DFT results

Crystal  Space group  Theory  Remark  Mixing energy relative to CaPdAs and CaPdP in the P6̄m2 structure [meV per atom]
ordered CaPdAs₀.₂₅P₀.₇₅  #42  SOGGA  doubtful: it includes the strain energy of another functional's geometry  1.226